With GGA-PBEsol, we obtain for Br3Rb4Sb3 (Cm, monoclinic) an avg. 1NN shell distance (Rb site) of 3.753 angstrom.